amorphous Ta2O5 surface at a coverage of 4.7 OH per nm², Mo atom (bonded to 2 O and 2 Cl, and to 2 O of the surface) of intact adsorbed MoO2Cl2, areal coverage of 0.79 per square nanometer; r²SCAN on r²SCAN+rVV10 geometries (remark: one small patch, and a learned potential made the glass; the surface is metastable, as it has a lower form); Bader effective charge of molybdenum in the ground state 2.61 e
[NbO(H3SiO4)2(OH)(H2O)2] in water, distorted octahedral, singlet, ligand bound by 2 O, protonated at O ×6; ligand, in any protonation state: silicate; ωB97M-V/SMD//B3LYP-D4 with no outer waters; E_HOMO -10.999 eV; lowest unoccupied MO energy (orbital may be spatially diffuse) 0.444 eV; gas-to-solution transfer energy (continuum solvent model) -222.8 kJ/mol; net dipole moment 15.88 D
the reaction CH3CHC* → CH2CHC* + H* on Si/Ti-terminated C54-TiSi2(131) (axes a < b < c); harmonic transition-state theory on rev-vdW-DF2 (remark: this method missed its lab check on barriers); log10(kf/s⁻¹) at 200 °C 10.3; log10(kf/s⁻¹) at 300 °C 10.7; log10(kf/s⁻¹) at 400 °C 10.9; base-10 logarithm of the per-site reverse rate constant in s⁻¹ at 300 °C and unit coverages 10.6
bare Cu2O(111), Al atom (in C4H10AlO; bonded to O and C, and to 2 O of the surface) of reacted AlMe2(OiPr) (split into C4H10AlO (on Cu and O) and CH3 (on O)), coverage 0.81 per nm²; HSE06 ΔSCF on r²SCAN+rVV10 geometries (remark: its lab check passed, but had no case like this; another termination may be more stable; the surface is metastable, as it has a lower form; includes a rearrangement of the slab; its calibration, in a metal, may not carry over; other products may be lower); Al 2p3/2 BE (vs. E_vac of the adsorbate-free surface, one-point calibration to experiment) 78.42 eV
interstitial carbon close to the interface of SiO2 with the (1-100) face of 4H-SiC, 5.7 Å from interface 1 in the amorphous SiO2 layer, with 1 O and 1 Si nearest neighbors at charge +2 versus 1 O and 2 Si at charge -2; DFT-HSE06 (remark: one site in one model; includes a wider rearrangement of the stack; its depth differs with its charge; this method missed its lab check); disproportionation energy U_eff for 2 D^q → D^(q+1) + D^(q−1), q = +1 -0.06 eV
reaction intermediate of Rh(CH2CHCH2)3 + TiCl4 → Rh(CH2CHCH2)2Cl + Ti(CH2CHCH2)Cl3 (ligand exchange, gas phase), in the singlet state, with the new bonds and those yet to be cleaved; r²SCAN-D4//ωB97X-D3(BJ) (remark: not checked against measurements); ΔH(298 K) relative to separated reactants 13.2 kJ/mol
polar orthorhombic hafnium dioxide (space group #29), H_i–Si_Hf, charge 0, spin 1/2, about C1 symmetry, nucleus: Hf with 7 O at 2.09 to 2.28 Å, 3.29 Å from the atom with the most spin; DD-PBE0 on HSE06 geometries (remark: this charge is never the stable one; the electron may be partly the host's own; the isotropic part lacks core polarization); Hf-177 isotropic HFCC 7.34 MHz; ¹⁷⁷Hf dipolar HFC A_dip (A∥ = A_iso + 2A_dip) 0.64 MHz
cubic calcium difluoride (space group #225), Pb_Ca; r²SCAN with HSE06 band edges (remark: a charge may not be stable; a further charge may be stable); lowest value of q among the stable charge states -4 e